Simulation summary

Y-Co compound Y5Co3 [Cmcm, no. 63] by r²SCAN → density 5.40 g/cm³, energy above competing phases 51 meV/atom, cohesive energy 4.38 eV/atom, states at Fermi level 0.60 per eV per atom
copper magnesium oxide Cu2Mg13O16 [C2/m, no. 12] by r²SCANh → calculated band gap 2.12 eV
Na4Pb2Si3O12 [R-3c] by r²SCAN → net magnetic moment 0.00 μB/atom
Al2GeTe [I-42d] by HSE → calculated band gap 1.61 eV